| formula | space group | system | theory | remark | lowest optical-branch frequency at the BZ center (negative for an imaginary mode) [cm⁻¹] |
|---|---|---|---|---|---|
| tetragonal VMnPd6 | No. 123 | - | MACE-MPA-0 (machine-learned potential) | - | 66.20 |
| rhombohedral AgTlO2 | No. 166 | - | SevenNet-l3i5 (machine-learned potential) | - | 68.45 |
| V7AlN2 | Fm-3m | - | HSE06 hybrid DFT | - | 48.87 |
| monoclinic Ca4Ir2Ni2AlGa | No. 5 | - | MACE-MPA-0 (machine-learned potential) | - | 62.14 |
| tetragonal Zn2ScPd3 | No. 123 | - | BEEF-vdW | - | 77.54 |
| cubic YGa12 | No. 225 | - | DFT (PBEsol) | - | -67.19 |
| TiCo2CuAl2 | Amm2 | - | EAM (force field) | doubtful: it relaxed to a cell whose proportions differ from the given one's by over 8% | -85.17 |
| monoclinic Cu2InAlO4 | No. 10 | pressure: 4.5 GPa | DFT (PBEsol) | - | 54.41 |
| tetragonal Y2TaNbSn2 | No. 115 | - | HSE06 hybrid DFT | - | 82.12 |
| Zr6FeBi2 | P-62m | - | DFT (PBEsol) | - | 72.13 |
| trigonal ordered MgS0.25Te0.75 | No. 156 | - | r2SCAN meta-GGA | - | 32.99 |
| tetragonal Cs2Rb2Mg4Sb3As | No. 107 | - | PET-OMAD-S (machine-learned potential) | - | 46.58 |
| tantalum disulfide | - | 2D sheet | r2SCAN meta-GGA | - | 218.6 |
| hexagonal CoNi5 | No. 189 | - | MEAM (force field) | - | 159.4 |
| Ti2IrAl5 | C2/m | - | PET-OMat-S (machine-learned potential) | - | 43.88 |
| MgIrRuFeC | Pmmm | - | HSE06 hybrid DFT | not the ground state | 134.5 |
| C12H12S4 | P21/c | at 4 GPa | rVV10 | - | 28.75 |
| trigonal NbTi2SiC4 | No. 156 | - | MACE-MPA-0 (machine-learned potential) | - | 79.78 |
| NbNiMo4 | Cmmm | - | HSE06 hybrid DFT | - | 115.3 |
| rhombohedral Ti2Nb2Si3 | No. 166 | - | MACE-MPA-0 (machine-learned potential) | - | 87.29 |
| Nb6CuP2 | P-62m | - | DFT (PBEsol) | - | -70.68 |
| cubic RuCuPtAl | No. 216 | - | SOGGA | - | 128.0 |
| rhombohedral Au6In | No. 148 | - | DFT (PBEsol) | - | 19.68 |
| cubic AgCu7 | No. 225 | - | GFN1-xTB (tight binding) | - | 67.03 |
| LaFI2 | R3m | - | rev-vdW-DF2 | - | 67.14 |
| rhombohedral Ag3SO3F3 | No. 146 | - | DFT (PBEsol) | doubtful: it relaxed to a cell whose proportions differ from the given one's by over 8% | 26.62 |
| CoCuAl | P3m1 | - | EAM (force field) | - | 51.65 |
| trigonal Sr3NiBi2O9 | No. 164 | - | DFT (PBEsol) | - | -128.8 |
| trigonal Pb3Ge3S2Se4 | No. 164 | - | DFT (PBEsol) | - | -58.56 |
| orthorhombic TiCuAl | No. 74 | - | MACE-MPA-0 (machine-learned potential) | - | 88.05 |
| Y8AlSb3Te4 | R-3m | - | MACE-MPA-0 (machine-learned potential) | - | 53.05 |
| alpha-tantalum hemicarbide | No. 164 | - | AM05 | - | 131.8 |